Simulation summary

At the DD-RSH-CAM level, monoclinic Sr2YAgS4 (P2/m, No. 10) shows a calculated minimum direct band gap of 3.105 eV.

According to evGW0@r²SCAN, cubic Li2HgSe (Fm-3m, No. 225) has a calculated minimum direct band gap of 0.203 eV.

At the HSE06 level, triclinic InGaTeS5 (P1, No. 1) shows a calculated minimum direct band gap of 3.071 eV.

At the vdW-DF2 level, rhombohedral Mo3S5Se (R3, No. 146) shows a calculated minimum direct band gap of 0.763 eV.

At the HSE06 level, rhombohedral K3Au3P2 (R-3m, No. 166) shows a calculated minimum direct band gap of 1.716 eV.

At the HSE06+D3(BJ) level, AlAsSiS (P3m1) shows a calculated minimum direct band gap of 2.747 eV.

According to r²SCAN50, monoclinic InSe (C2/m, No. 12) (under +2.25% shear between [010] and [100]) has a calculated minimum direct band gap of 4.090 eV. In experiments on unstrained InSe (rhombohedral, R3m), the smallest direct gap is 1.35 eV.

At the HSE06 level, InGa2P2As (I-4m2) (+1.2% biaxial strain in the (001) plane) shows a calculated minimum direct band gap of 1.516 eV.

According to TASK, rhombohedral Cd3HgS2Se2 (R3m, No. 160) has a calculated minimum direct band gap of 1.263 eV.

According to DD-RSH-CAM, trigonal SrSnV2O8 (P-3m1, No. 164) (-4.5% biaxial strain parallel to (11-20)) has a calculated minimum direct band gap of 6.922 eV.

At the HSE06+D3(BJ) level, monoclinic SnF2Cl2 (P2/c, No. 13) (under an applied pressure of 4.5 GPa) shows a calculated minimum direct band gap of 3.965 eV.

At the r²SCAN0 level, cubic InTaF6 (Fm-3m, No. 225) shows a calculated minimum direct band gap of 5.694 eV.

At the HSE06 level, orthorhombic MgTa2S6 (Imm2, No. 44) shows a calculated minimum direct band gap of 0.826 eV and an orientationally averaged effective hole mass (harmonic average) of 0.464 m₀.

According to HSE06, tetragonal CdHgS2 (P-4m2, No. 115) (under an applied pressure of 2 GPa) has a calculated minimum direct band gap of 1.204 eV.

At the evGW@r²SCAN level, hexagonal NaAlAsH (P63mc, No. 186) (uniaxial ε_[11-20] = +2%, ε_⊥ = 0) shows a calculated minimum direct band gap of 4.005 eV.

According to RS-DDH, tetragonal Cs5AuO2Te (P4/mmm, No. 123) has a calculated minimum direct band gap of 3.231 eV.

At the r2SCAN level, tetragonal Al4NPAs2 (I-4, No. 82) shows a calculated minimum direct band gap of 1.329 eV.

According to HSE12+SOC, tetragonal Zn4SSeTe2 (I-42m, No. 121) has a calculated minimum direct band gap of 1.988 eV.

According to WC, trigonal HfZr2SiC4 (P3m1, No. 156) has a calculated minimum direct band gap of 0.894 eV.

According to B3LYP, trigonal LiLaSe2 (P-3m1, No. 164) has a calculated minimum direct band gap of 3.296 eV.

At the GW (G0W0@r²SCAN) level, Sr2H4SeS3 (Cm) (-1% uniaxial strain along [001]) shows a calculated minimum direct band gap of 5.646 eV.

According to DD-r²SCANH, tetragonal Ga2AlBSb4 (I-42m, No. 121) has a calculated minimum direct band gap of 1.270 eV.

According to DD-RSH-CAM+SOC, monoclinic Zn2PCl2 (C2/m, No. 12) (using the Hg2PCl2 cell parameters) has a calculated minimum direct band gap of 3.768 eV.

According to DD-RSH-CAM, rhombohedral K4BeP2 (R-3m, No. 166) has a calculated minimum direct band gap of 2.598 eV.

At the HSE06 level, GaAl5P6 (Pmm2) (on the lattice of GaAl5As6) shows a calculated minimum direct band gap of 2.477 eV.

At the r²SCAN0 level, rhombohedral K3AuC4N4 (R3c, No. 161) shows a calculated minimum direct band gap of 6.734 eV.

According to PBEsol, tetragonal LiZn2AlO4 (I-42m, No. 121) has a calculated minimum direct band gap of 2.447 eV.

At the evGW0@r²SCAN level, TiSi2C3 (P3m1) (-1% uniaxial strain along [0001]) shows a calculated minimum direct band gap of 1.989 eV.

According to M06-2X, tetragonal MgCdZn2O4 (I-4m2, No. 119) (+2% biaxial strain parallel to (001)) has a calculated minimum direct band gap of 7.150 eV.

According to evGW0@r²SCAN, tetragonal NaHS (I4/m, No. 87) (+2.4% biaxial strain parallel to (001)) has a calculated minimum direct band gap of 5.399 eV.

According to B3LYP, rhombohedral RaSrSTe (R3m, No. 160) (uniaxial strain ε = +1% along [0001]) has a calculated minimum direct band gap of 3.438 eV.

At the PBE0 level, tetragonal BaZrO3 (I4/mcm, No. 140) (under +3% shear between [110] and [001]) shows a calculated minimum direct band gap of 5.356 eV. In the lab, unstrained BaZrO3 (cubic perovskite, Pm-3m) shows a smallest direct gap of 5.3 eV (Gamma-Gamma).